Calculated properties

crystal	space group	case	method	result
ordered ZnS0.375Se0.625	#160	-	r²SCAN	lattice constant a 3.932 angstrom; c-axis lattice parameter 77.09 angstrom; ρ 4.894 g/cm3; mean nearest-neighbour distance 2.387 angstrom
ordered W0.5Mo0.5Se0.25Te1.75	#156	+1% equibiaxial strain in (0001)	rev-vdW-DF2	lattice constant a 3.552 angstrom; c-axis lattice parameter 27.83 angstrom; ρ 8.366 g/cm3; mean nearest-neighbour distance 2.716 angstrom; shortest W–neighbor distance in the first coordination shell 2.591 angstrom; first-shell W bond distance (max.) 2.752 angstrom